[r2SCAN] Ca2AcBiO6 (#146): computed E_g (direct) = 2.73 eV, computed band gap in the presence of spin-orbit coupling = 2.27 eV